## LiMgIn (P3m1)
r2SCAN results
width of the hyperbolic range of photon energy: 0.00 eV
chroma C*: 8
lightness L*: 87
redness a*: -2
yellowness b*: -8
least plasma energy over polarisations: 4.88 eV

## Cu2InGaTe4 (I-4)
r2SCAN results
density: 5.93 g/cm³
energy above competing phases: 4 meV/atom
cohesive energy: 3.11 eV/atom